Computed values

crystal & space group & system & method & remark & E_vac − E_VBM [eV] & experiment \\
\hline
aluminum chloride & C2/m & sheet, 4-layer stack & PBE+rVV10L & - & 7.75 & - \\
low quartz (silica) & - & (0001) surface plane, film 7.3 angstroms in thickness & TPSS & - & 8.55 & SiO2 (amorphous): ionisation energy = 9.4 eV \\
TiSiC2 & R3m & (11-20) surface plane, film 6.4 angstroms in thickness & PBE & - & 4.22 & - \\
ordered Hf0.5Ti0.5S2 & P2/m & sheet, 2-layer stack & r²SCAN & - & 6.38 & - \\
Al3As2Sb & P3m1 & (11-20) surface plane, film 6.2 angstroms in thickness & PBE & - & 5.12 & - \\
ordered AlP0.6As0.4 & Imm2 & (100) surface plane, film 5.9 angstroms in thickness & PBE & - & 5.43 & - \\
m-hafnium oxide & - & (001) surface plane, film 5.2 angstroms in thickness & HSE03 & doubtful: the cells may differ in a second way, such as a distortion that only some of them made, so their differences needn't come from the stated change & 8.07 & - \\
BSbO4 & I41/amd & (110) surface, 8.9 Å film & HSE06@PBE & - & 9.50 & - \\
lithium bismuthide & P63/mmc & (0001) surface plane, film 17.0 angstroms in thickness & RPBE & - & 2.93 & Li3Bi (Fm-3m): ionisation energy = 3.6 eV (photoemissive threshold) \\
Zn5S2Se2Te & I-4m2 & (100) surface plane, film 4.0 angstroms in thickness & PBE & - & 5.19 & - \\
tungsten disulfide & - & neutral vacant tungsten site (Va_W) in a sheet, 36-atom supercell & HSEsol & - & 6.06 & - \\
Ga2BSbAs2 & P3m1 & (11-20) surface plane, film 3.9 angstroms in thickness & PBEsol & - & 5.14 & - \\
GaAl3Te2SeS & - & sheet & HSE06+D3(BJ) & - & 6.06 & - \\
WMoN2 & P3m1 & (11-20) surface, 5.8 Å film & r2SCAN+rVV10 & - & 4.17 & - \\
Ruddlesden-Popper ZrBa2O4 & I4/mmm & (001) surface plane, film 13.4 angstroms in thickness & PBEsol & - & 3.87 & - \\
zircon-type ZrSiO4 & - & (110) surface plane, film 9.4 angstroms in thickness & PBEsol & - & 7.84 & - \\